When the etch step H2O2(g) → H2O (near the surface, with no covalent bond to it) + O (on its neighbour Si and the site's own Si), with the surface's Si-Si (the named bond) parted (the first reaction of H2O2 near the Si-Si back bond of (*Si)2SiF2; once the site has reacted with 1 HF) on Si(100)-(2×1):H with one H on each dimer atom (1.18 nm² supercell) is calculated with r2SCAN+rVV10, the change in zero-point energy from the adsorbed state to the transition state is -0.05 eV, the ΔZPE‡ (separated reactants → TS) is -0.01 eV, the ZPVE correction to the adsorption energy before reaction is 0.04 eV and the zero-point contribution to the reaction energy, referenced to the separated reactants and taken to the product is 0.04 eV.
When the etch step (*O)2SiF2 + PF3(g) → (*O)SiF3 + *OPF2 (PF3 breaking the Si-O back bond) on hydroxylated α-quartz SiO$_{2}$(0001) (9.7 geminal silanols/nm²) (cell area 1.44 nm²) is calculated with r2SCAN+rVV10, the vibrational zero-point correction to ΔE‡ with respect to the pre-reaction adsorption complex is -0.01 eV, the zero-point correction to the barrier measured from the separated reactants is 0.00 eV, the change in zero-point energy upon adsorption, before reaction is 0.02 eV and the vibrational zero-point correction to the product energy with respect to the infinitely separated reactants is 0.06 eV.
When the reaction CH3* + H* → CH4(g) (recombinative desorption) at neighbouring atoms of two dimers in one row (Ge-CH3 and Ge-H) on H-terminated Si(001)-(2×1) except at the reaction site (2.36 nm² supercell) is calculated with r2SCAN+rVV10, the ZPE correction to the activation barrier, measured from the start of the path is -0.11 eV.
When the etch step (*N)2(*NH)Si(SH) + H2O(g) → (*N)2Si(OH)(SH)···*NH2 (H2O adding across the Si-N back bond (to *NH)) on NH$_{2}$/NH-terminated β-Si$_{3}$N$_{4}$(0001) (6.0 NH$_{2}$/nm², 6.0 NH/nm²) (cell area 1.50 nm²) is calculated with r2SCAN+rVV10, the vibrational zero-point correction to ΔE‡ with respect to the pre-reaction adsorption complex is -0.08 eV, the zero-point correction to the barrier measured from the separated reactants is 0.00 eV, the change in zero-point energy upon adsorption, before reaction is 0.08 eV and the vibrational zero-point correction to the product energy with respect to the infinitely separated reactants is 0.16 eV.